Simulation summary

Q: What does PBEsol + Landauer transport give for H at the Σ3 (112)[11̄0] coherent twin boundary in bcc Mo (interstitial site, solute coverage 2.74 atoms/nm²) (remark: the same calculation in r2SCAN missed its lab check on pure metals' clean boundaries)?
A: The change in specific resistance relative to the clean grain boundary is -0.001 fΩ m², the resistance-area product is 0.641 fΩ m², the mean probability of electron backscattering at the interface is 44.3 % and the Landauer conductance per unit area is 0.6908 ×10¹⁵ S/m².

Task: estimate the PBEsol + Landauer transport result for Cl at the Σ11 (332)[1-10] symmetric tilt grain boundary in fcc Cu (substituting for Cu, 0.83 solute atoms per nm²) (remark: the same calculation in r2SCAN missed its lab check on pure metals' clean boundaries; may not be converged).
Answer: change in specific resistance relative to the clean grain boundary 0.088 fΩ m², resistance-area product 0.270 fΩ m², mean probability of electron backscattering at the interface 23.3 % and Landauer conductance per unit area 0.8610 ×10¹⁵ S/m²

Q: What does LAK + Landauer transport give for P at the Σ7 (321)[-111] symmetric tilt grain boundary in fcc Rh (interstitial, 1.23 solute atoms per nm²) (remark: the same calculation in r2SCAN missed its lab check on pure metals' clean boundaries; may not be converged)?
A: The change in specific resistance relative to the clean grain boundary is -0.016 fΩ m², the resistance-area product is 0.479 fΩ m², the mean probability of electron backscattering at the interface is 52.7 % and the Landauer conductance per unit area is 1.101 ×10¹⁵ S/m².

Task: estimate the r2SCAN + Landauer transport result for Mo at the Σ5 (310)[001] symmetric tilt grain boundary in fcc Ir (substitutional solute on the Ir site, 4.28 atoms nm⁻²) (remark: this method missed its lab check on pure metals' clean boundaries; may not be converged).
Answer: change in specific resistance relative to the clean grain boundary 0.172 fΩ m², resistance-area product 0.961 fΩ m², mean probability of electron backscattering at the interface 66.3 % and Landauer conductance per unit area 0.6896 ×10¹⁵ S/m²

Q: What does PBEsol + Landauer transport give for B substituting for Si at the Σ5 (310)[001] symmetric tilt grain boundary in fluorite CoSi2 (1.12 solute atoms per nm²) (remark: the same calculation in r2SCAN missed its lab check on pure metals' clean boundaries; a lower structure may exist; may not be converged)?
A: The change in specific resistance relative to the clean grain boundary is 0.31 fΩ m², the resistance-area product is 2.54 fΩ m², the mean probability of electron backscattering at the interface is 67.2 % and the Landauer conductance per unit area is 0.2649 ×10¹⁵ S/m².

Task: estimate the r2SCAN + Landauer transport result for interstitial C at the asymmetric 53° grain boundary (12 -10 -2 3)/(-4 -6 10 13) in hcp Ru (number 3 of 123 candidate sites, most stable first, ranked by a machine-learned force field, solute areal density 0.77 nm⁻²) (remark: this method missed its lab check on pure metals' clean boundaries).
Answer: change in specific resistance relative to the clean grain boundary -0.007 fΩ m², resistance-area product 0.779 fΩ m², mean grain-boundary reflection probability for electrons from the (12 -10 -2 3) grain 51.6 %, mean grain-boundary reflection probability for electrons from the (-4 -6 10 13) grain 58.9 % and Landauer conductance per unit area 0.7091 ×10¹⁵ S/m²

Task: estimate the r2SCAN + Landauer transport result for oxygen occupying interstitial sites at the (111) twin boundary of MnP-structured NiSi (2.63 solute atoms/nm²) (remark: this method missed its lab check on pure metals' clean boundaries; may not be converged).
Answer: change in specific resistance relative to the clean grain boundary 0.3 fΩ m², resistance-area product 1.85 fΩ m², mean probability of electron backscattering at the interface 53.1 % and Landauer conductance per unit area 0.2871 ×10¹⁵ S/m²

Q: What does PBEsol + Landauer transport give for interstitial N at the Σ7 (321)[-111] symmetric tilt grain boundary in CsCl-type NiAl (1.09 solute atoms per nm²) (remark: the same calculation in r2SCAN missed its lab check on pure metals' clean boundaries; may not be converged)?
A: The change in specific resistance relative to the clean grain boundary is 0.14 fΩ m², the resistance-area product is 0.850 fΩ m², the mean probability of electron backscattering at the interface is 47.1 % and the Landauer conductance per unit area is 0.5542 ×10¹⁵ S/m².

Task: estimate the PBEsol + Landauer transport result for silicon incorporated on the molybdenum sublattice at the [11̄0]-axis (112) symmetric tilt grain boundary of C11b-phase MoSi₂ (4.89 solute atoms/nm²) (remark: the same calculation in r2SCAN missed its lab check on pure metals' clean boundaries; may not be converged; sensitive to the cell, as the crystal has few channels).
Answer: change in specific resistance relative to the clean grain boundary -5.7 fΩ m², resistance-area product 7.96 fΩ m², mean probability of electron backscattering at the interface 53.5 % and Landauer conductance per unit area 0.06720 ×10¹⁵ S/m²

Q: What does r2SCAN + Landauer transport give for interstitial B at the Σ7 (321)[-111] symmetric tilt grain boundary in CsCl-type RuAl (3.0 solute atoms/nm²) (remark: this method missed its lab check on pure metals' clean boundaries; the solute changed the boundary's structure; may not be converged)?
A: The change in specific resistance relative to the clean grain boundary is 0.17 fΩ m², the resistance-area product is 1.29 fΩ m², the mean probability of electron backscattering at the interface is 63.9 % and the Landauer conductance per unit area is 0.4944 ×10¹⁵ S/m².

Q: What does LAK + Landauer transport give for Si substituting for Cu at the (112)[1-10] symmetric tilt grain boundary in θ-CuAl2 (1.21 solute atoms per nm²) (remark: the same calculation in r2SCAN missed its lab check on pure metals' clean boundaries; may include another fault beside the boundary; a lower structure may exist; the solute hardly binds there; the solute's site lies off the boundary plane; may not be converged)?
A: The change in specific resistance relative to the clean grain boundary is 0.070 fΩ m², the resistance-area product is 0.682 fΩ m², the mean probability of electron backscattering at the interface is 39.9 % and the Landauer conductance per unit area is 0.5855 ×10¹⁵ S/m².

Task: estimate the r2SCAN + Landauer transport result for P at the Σ7(321)[1̄11] symmetric tilt GB in bcc W (interstitial site, solute coverage 2.66 atoms/nm²) (remark: this method missed its lab check on pure metals' clean boundaries; may not be converged).
Answer: change in specific resistance relative to the clean grain boundary 0.58 fΩ m², resistance-area product 1.76 fΩ m², mean probability of electron backscattering at the interface 59.3 % and Landauer conductance per unit area 0.3375 ×10¹⁵ S/m²

Q: What does r2SCAN + Landauer transport give for interstitial C at the Σ3 (112)[1-10] symmetric tilt grain boundary in L12 Al3Sc (0.61 solute atoms/nm²) (remark: this method missed its lab check on pure metals' clean boundaries; may not be converged)?
A: The change in specific resistance relative to the clean grain boundary is 0.090 fΩ m², the resistance-area product is 1.87 fΩ m², the mean probability of electron backscattering at the interface is 51.3 % and the Landauer conductance per unit area is 0.2742 ×10¹⁵ S/m².

Q: What does LAK + Landauer transport give for Al substitutionals on Ti sites at the (011) TB in C54 TiSi₂ (0.88 solute atoms per nm², with a the shortest axis and c the longest) (remark: the same calculation in r2SCAN missed its lab check on pure metals' clean boundaries; may not be converged)?
A: The change in specific resistance relative to the clean grain boundary is 0.235 fΩ m², the resistance-area product is 1.05 fΩ m², the mean probability of electron backscattering at the interface is 39.2 % and the Landauer conductance per unit area is 0.3739 ×10¹⁵ S/m².

Q: What does LAK + Landauer transport give for RhAl (CsCl prototype) with Al-for-Rh substitution at the asymmetric (3 4̄ 0)/(2 1̄1 10) CSL boundary (Σ75, 52.2°) (lowest-energy candidate structure, antisites per unit area: 3.01 nm⁻²) (remark: the same calculation in r2SCAN missed its lab check on pure metals' clean boundaries; includes any change in the boundary's own structure)?
A: The change in specific resistance relative to the clean grain boundary is -0.66 fΩ m².